r²SCAN run on Mg3AuZn8 (R3m) finished: average Bader volume of Mg = 6.4 Å3, average Bader volume of Au = 25.2 Å3, average Bader volume of Zn = 17.9 Å3
r²SCAN run on TiNiPd2Pt2 (Pmc21) finished: average Bader volume of Ti = 8.8 Å3, average Bader volume of Ni = 11.4 Å3, average Bader volume of Pd = 15.0 Å3, average Bader volume of Pt = 17.8 Å3
r²SCAN+U run on Na5Co3F14 (P21/c) finished: average Bader volume of Na = 8.5 Å3, average Bader volume of Co = 7.2 Å3, average Bader volume of F = 14.8 Å3
r²SCAN run on tetragonal Ti3V2Zn (#123) finished: average Bader volume of Ti = 12.8 Å3, average Bader volume of V = 18.8 Å3, average Bader volume of Zn = 19.3 Å3